DFT results

| Formula | Symmetry | System | Method | Remark | Result |
|---|---|---|---|---|---|
| MnGaAl | Amm2, no. 38 | - | r2SCAN | - | DOS within ~0.4 eV of E_F 0.432 states/eV per atom; spin polarization near the Fermi level -16.11 %; largest local spin magnetic moment μ_spin 2.365 Bohr magnetons |
| Sr3PtSn3 | P-1, no. 2 | - | vdW-DF2 | - | DOS within ~0.4 eV of E_F 0.460 states/eV per atom |
| SrHf3N4 | P63/mmc | O substituting for N (6-fold site), 1 in 24 | r²SCAN+rVV10 | - | DOS within ~0.4 eV of E_F 0.214 states/eV per atom |
| Hf3Zr2TaN6 | P3m1, no. 156 | point defect O_N (site 5 of 6), 1/24 substitution | HSE06 | - | DOS within ~0.4 eV of E_F 0.227 states/eV per atom |
| Mn3Al10 | P63/mmc | - | TM | - | DOS within ~0.4 eV of E_F 0.458 states/eV per atom; spin polarization near the Fermi level 1.14 %; largest local spin magnetic moment μ_spin 1.613 Bohr magnetons |
| TaMo3S6Se2 | P-6m2 | - | r²SCAN+D3(BJ) | - | DOS within ~0.4 eV of E_F 0.186 states/eV per atom |
| VCu5Al2 | Pmmm | neutral Al-on-Cu antisite (next to 8 Cu), 32-atom cell | HSE06 | - | DOS within ~0.4 eV of E_F 0.190 states/eV per atom; net magnetic moment of the simulation cell (spin only) 0.000 Bohr magnetons; largest local spin magnetic moment μ_spin 2.325 Bohr magnetons |
| Zr3Pt4Si4 | C2/m, no. 12 | point defect Bi_Si (next to 6 Pt and 3 Zr), 1/12 substitution | WC | - | DOS within ~0.4 eV of E_F 0.397 states/eV per atom |
| Co21Ga2B6 | Fm-3m, no. 225 | point defect Ir_Co (next to 2 B), 1/21 substitution | HSE06 | doubtful: the cell isn't fully relaxed | DOS within ~0.4 eV of E_F 0.217 states/eV per atom; spin polarization near the Fermi level -6.57 %; net magnetic moment of the simulation cell (spin only) 35.26 Bohr magnetons; largest local spin magnetic moment μ_spin 2.085 Bohr magnetons |
| Hf2Ta2C3 | R3m, no. 160 | point defect Ta_Hf[0] (3-fold site), periodic cell with 28 atoms | r2SCAN | doubtful: the average over energy may be far from the value at the Fermi level itself, and can even change the other way | DOS within ~0.4 eV of E_F 0.381 states/eV per atom |
| MnFe2ZnN | P4/mmm | neutral N vacancy, 30-atom cell | r2SCAN | - | DOS within ~0.4 eV of E_F 0.558 states/eV per atom; spin polarization near the Fermi level -51.99 %; net magnetic moment of the simulation cell (spin only) 49.43 Bohr magnetons; largest local spin magnetic moment μ_spin 3.303 Bohr magnetons |
| CaMg6La | P-6m2, no. 187 | point defect Pb_Mg (site 1 of 2), 1/36 substitution | r2SCAN | - | DOS within ~0.4 eV of E_F 0.671 states/eV per atom |